crystal, space group, system, theory, remark, result
CsKMg2SbAs, Imm2, -, DFT-HSE06, -, transverse elastic wave velocity in the polycrystal 1.887 km/s; θD from the mean sound velocity 194.3 K
(0001) AlPdMg2 surface, "P63/mmc, No. 194", 17.2-Å-thick slab, PET-MAD-S 1.6 (machine-learned potential), -, surface formation energy 0.9 J/m2
Pt3CoSe8, "R-3m, No. 166", "two-dimensional (2D) nanosheet, thickness 1 layer", r2SCAN+rVV10, -, formation energy per atom -0.3 eV/atom
SnSSe, F-43m, "(110) surface, 9.4 Å film", DFT (LDA), -, calculated direct band gap 0.359 eV
MgZnTe2, -, "(110) film, about 11 Å thick, with Se for the outermost Te", DFT (LDA), -, VBM depth below vacuum 5.7 eV
AlAgY, "P31m, No. 157", -, r2SCAN+D3(BJ)-ATM, -, mean density of states in a window of roughly ±0.4 eV centred on EF 0.534 states/eV per atom
(0001) InCa3N3 surface, "P63/m, No. 176", 7.5-Å-thick slab, DFT (LDA), -, E_vac − E_CBM 3.5 eV
VNiO4, "C2/m, No. 12", -, DFT-PBEsol, -, mean density of states in a window of roughly ±0.4 eV centred on EF 0.366 states/eV per atom; spin polarization near EF 27.72 %; maximum atom-resolved spin moment 0.388 μB
scandium(III) telluride, "R-3, No. 148", -, DFT-HSE06, -, CBM effective mass 0.59 mₑ
ordered Zr0.5Ti0.5Se3, "P-1, No. 2", -, HSE06+D3, -, calculated energy band gap 0.9 eV
(10-10) Al3Pd2Sc3Si surface, "P-62m, No. 189", 18.4-Å-thick slab, r2SCAN+SOC, -, surface formation energy 1.6 J/m2
Ni5RhTi6, "C2/m, No. 12", -, BEEF-vdW, doubtful: it includes the strain energy of another functional's geometry, formation energy per atom -0.4 eV/atom
rock-salt CrN, Fm-3m, "Ir substituting for Cr, 1 in 16", DFT (LDA), not the ground state; doubtful: the result may owe much to the strain of another method's geometry, M_tot per cell 33.89 μB; maximum atom-resolved spin moment 2.223 μB
ScCuGa2, P4/mmm, "Nb substituting for Sc, 1 in 8", DFT-r2SCAN, -, mean density of states in a window of roughly ±0.4 eV centred on EF 0.431 states/eV per atom
MgZn3W4N8, C2/m, -, DFT-r2SCAN, -, average distance from Mg to its 6 nearest neighbors 2.164 Å; average distance from Zn to its 6 nearest neighbors 2.179 Å
ZnPt2CaSi, "P4/nmm, No. 129", "point defect V_Ca^×, 30-atom host supercell", DFT-r2SCAN, -, mean density of states in a window of roughly ±0.4 eV centred on EF 0.418 states/eV per atom
Zn4AgLa2Ge3, "C222, No. 21", "point defect Sn_Ge (4-fold site), 1 out of 9", DFT-HSE06, -, mean density of states in a window of roughly ±0.4 eV centred on EF 0.209 states/eV per atom
Ti2Hf3Se8Te2, -, "point defect S_Se (site 1 of 8) in a sheet, 1 out of 16", DFT-r2SCAN, -, lattice constant a 3.725 Å; lattice constant b 16.26 Å; thickness between the outermost atoms 3.444 Å; ⟨d⟩ from the doped site to its 3 NNs 2.427 Å; relative change in area per atom -0.414 %
ordered WGe0.8Si1.2, "I4mm, No. 107", -, DFT-r2SCAN, -, K0 215 GPa
Sc4IrCu2In, R-3m, "(11-20) surface, 4.6 Å film", DFT-HSE06, -, mean density of states in a window of roughly ±0.2 eV centred on EF 0.578 states/eV per atom
NaRuPb2O6, P21/c, -, SevenNet-l3i5 (machine-learned potential), -, cell volume per atom 14 Å³/atom
Pt2S2SeTe, P2/m, "neutral Pt-on-Te antisite, 24-atom cell, from the pure elements", rVV10, -, defect formation energy 0.7 eV
NbTa5C3Se6, "Cm, No. 8", -, r2SCAN+D3(BJ)-ATM, -, cell volume per atom 18 Å³/atom
CuAg2NiO4, "P2/m, No. 10", "point defect V_Ni^×, relative to the pure elements, supercell of 32 atoms", WC, doubtful: it includes the strain energy of another functional's geometry, defect formation energy 4.0 eV